Simulation summary

free-standing (111) slab of polar orthorhombic (Pca21) ZrO2 with 4 cation layers, polar c axis, OH⁻ groups added to the positive face and H⁺ ions to the negative face, 1 of each per 46 Å² surface cell
functional: PBEsol on r2SCAN+rVV10 geometries
remark: not checked against measurements
surface energy per unit area (mean of both faces, relative to the crystal and free H2O at 0 K): 0.93 J/m²
E_rel w.r.t. monoclinic P21/c bulk and H2O(g) at 0 K: 384.7 meV per cation
relative energy of the parent bulk polymorph, referenced to bulk monoclinic P21/c: 52.3 meV per cation
H2O adsorption energy per pair of charges placed on the faces, relative to the clean slab (negative if exothermic): -1.888 eV

free-standing (110) film of 3 cation layers cut from zinc blende (F-43m) AlN, indexed with a = 4.4 Å, b = 4.4 Å, c = 4.4 Å, no adsorbates
functional: one-shot HSE06 on r2SCAN+rVV10 orbitals and geometries
remark: not checked against measurements
surface energy per unit area (mean of both faces): 2.55 J/m²
formation energy E_f with respect to bulk wurtzite (P63mc): 1481.7 meV per cation
energy of the crystal that it was cut from relative to the bulk wurtzite (P63mc) phase: 51.4 meV per cation

unsupported (110) slab of rutile GeO2 (space group P42/mnm) containing 4 cation layers, 2×1 slab model with a 36 Å² cross section, 4 H2O added to each of its two faces
functional: r2SCAN+rVV10
remark: this method missed its lab check
surface energy per unit area (mean of both faces, relative to the crystal and free H2O at 0 K): -0.72 J/m²
reaction energy per H2O taken up by the bare film (negative if exothermic): -1.196 eV

free-standing (110)-oriented anatase TiO2 film (I41/amd, 6 cation layers thick), no adsorbates
functional: PBEsol on r2SCAN+rVV10 geometries
remark: not checked against measurements
surface energy per unit area (mean of both faces): 1.14 J/m²
magnitude of the vacuum-level offset between the two faces: 0.00 eV

a free-standing (101) film of 4 cation layers cut from polar orthorhombic (Pca21) HfO2, polar axis c, with 1 × (OH⁻ added on the positive face and H⁺ added on the negative face) per 36 Å² cell
functional: r2SCAN+rVV10
remark: not checked against measurements
surface energy per unit area (mean of both faces, relative to the crystal and free H2O at 0 K): 1.52 J/m²
E_rel w.r.t. monoclinic P21/c bulk and H2O(g) at 0 K: 906.5 meV per cation
relative energy of the parent bulk polymorph, referenced to bulk monoclinic P21/c: 44.8 meV per cation
H2O adsorption energy per pair of charges placed on the faces, relative to the clean slab (negative if exothermic): -3.077 eV

m-Hf0.5Zr0.5O2 (100) slab in vacuum (P21/c, 6 cation layers), alternating Hf/Zr planes, 2 extra O in peroxide form per face per 27 Å² cell
functional: PBEsol on r2SCAN+rVV10 geometries
remark: not checked against measurements
surface energy per unit area (mean of both faces, relative to the crystal and free O2 at 0 K): 1.88 J/m²
E_rel w.r.t. monoclinic P21/c bulk and O2(g) at 0 K: 537.9 meV per cation
energy of the peroxide-bearing film minus that of the bare film and the O2 consumed, per added O: 0.161 eV
magnitude of the vacuum-level offset between the two faces: 0.01 eV

a free-standing (110) film of 4 cation layers cut from rutile (P42/mnm) SnO2, at +2% biaxial strain, bare
functional: PBEsol on r2SCAN+rVV10 geometries
remark: not checked against measurements
surface energy per unit area (mean of both faces, relative to the equally strained crystal): 1.13 J/m²
energy relative to the bulk rutile (P42/mnm) phase without strain: 421.8 meV per cation
energy of the equally strained crystal that it was cut from relative to the bulk rutile (P42/mnm) phase without strain: 26.6 meV per cation
magnitude of the vacuum-level offset between the two faces: 0.00 eV

β-Ga2O3(100) slab in vacuum (6 cation layers, bulk space group C2/m), indexed on a 12.2 × 3.0 × 5.8 Å cell, 2×1 cell, with 1 × (O added as a peroxide) on each face per 35 Å² cell
functional: PBEsol on r2SCAN+rVV10 geometries
remark: not checked against measurements
surface energy per unit area (mean of both faces, relative to the crystal and free O2 at 0 K): 1.05 J/m²
energy relative to the bulk β (C2/m) phase and free O2 at 0 K: 192.6 meV per cation
energy of the peroxide-bearing film minus that of the bare film and the O2 consumed, per added O: 1.010 eV
magnitude of the vacuum-level offset between the two faces: 0.00 eV

scandium monosilicide [No. 63], (021) surface, outer planes as cut: Sc/Sc/Si/Si at depths of 0.0/0.2/1.3/1.8 Å, axes: 4.0 × 9.9 × 3.7 Å
functional: r2SCAN+rVV10//rev-vdW-DF2
remark: not checked against measurements
surface energy per unit area (at mid-range chemical potentials): 2.06 J/m²

Al3Ti [I4/mmm], (110) surface, outer planes as cut: Al2/AlTi/Al2/AlTi at depths of 0.0/1.4/2.7/4.1 Å, axes: 3.8 × 3.8 × 8.6 Å
functional: r2SCAN+rVV10//rev-vdW-DF2
remark: not checked against measurements
surface energy per unit area (at mid-range chemical potentials): 1.59 J/m²

cubic MgO (110) slab model (rock salt, Fm-3m, 10 cation layers, no substrate), 2×2 cell, with 1 × (O replaced by 2 F) on each face per 50 Å² cell
functional: r2SCAN+rVV10
remark: not checked against measurements
surface energy per unit area (mean of both faces, relative to the crystal and free HF and H2O at 0 K): 1.50 J/m²
energy relative to the bulk rock salt (Fm-3m) phase and free HF and H2O at 0 K: 231.7 meV per cation
ΔE per O → 2 F exchange vs. the bare slab (HF in, H2O out, negative if favorable): -3.734 eV
magnitude of the vacuum-level offset between the two faces: 0.00 eV
change in ionization potential relative to the bare film (from the bulk VBM, averaged over both surfaces): 0.96 eV

VSi2 [P6222], (10-11) surface, outer planes as cut: Si2/Si/VSi/V at depths of 0.0/0.6/1.1/1.7 Å
functional: r2SCAN+rVV10//rev-vdW-DF2
remark: not checked against measurements
surface energy per unit area (at mid-range chemical potentials): 2.50 J/m²

rhodium monosilicide [No. 62], (102) surface, outer planes as cut: Rh/Si/RhSi/Si at depths of 0.0/0.6/0.9/1.3 Å, axes: 5.6 × 3.1 × 6.4 Å
functional: r2SCAN+rVV10//rev-vdW-DF2
remark: not checked against measurements
surface energy per unit area: 2.51 J/m²

copper [No. 225], (112) surface, vicinal to (111), no surface reconstruction
functional: r2SCAN+rVV10 on rescaled PBEsol geometries
remark: not checked against measurements
surface energy per unit area: 2.05 J/m²
experimental value: Cu (Fm-3m): mean surface energy = 1.65 J/m² (solid-vapour)

free-standing fluorite-type CeO2 (Fm-3m) nanosheet with (100) faces and 6 cation layers, 2 H2O(ads) per side per cell, cell area 29 Å²
functional: LDA on r2SCAN+rVV10 geometries
remark: the same calculation in r2SCAN+rVV10 missed its lab check
surface energy per unit area (mean of both faces, relative to the crystal and free H2O at 0 K): -0.28 J/m²
reaction energy per H2O taken up by the bare film (negative if exothermic): -2.014 eV

iridium monosilicide [No. 62], (201) surface, outer planes as cut: Si/Si/Ir/IrSi at depths of 0.0/0.4/0.7/0.9 Å, axes: 5.6 × 3.3 × 6.3 Å
functional: optB88-vdW//rev-vdW-DF2
remark: not checked against measurements
surface energy per unit area (at mid-range chemical potentials): 2.40 J/m²